Computed values

umangite (Cu<sub>3</sub>Se<sub>2</sub>) was studied in r²SCAN, where its plasma energy equals 2.17 eV, its root mean square (RMS) electron velocity on the Fermi surface equals 2.04 ×10⁵ m/s, its resistivity–mean free path product (ρλ) equals 23.3 ×10⁻¹⁶ Ω m², its minimum plasma energy ħω_p equals 2.14 eV, its maximum Drude plasma frequency equals 2.19 eV and its ρλ product along the best axis equals 22.0 ×10⁻¹⁶ Ω m².
Pd<sub>5</sub>TeSe<sub>12</sub> (C2/m) was studied in r2SCAN+rVV10, where its plasma energy equals 1.08 eV, its root mean square (RMS) electron velocity on the Fermi surface equals 2.53 ×10⁵ m/s, its resistivity–mean free path product (ρλ) equals 115 ×10⁻¹⁶ Ω m², its minimum plasma energy ħω_p equals 1.02 eV, its maximum Drude plasma frequency equals 1.16 eV and its ρλ product along the best axis equals 101 ×10⁻¹⁶ Ω m².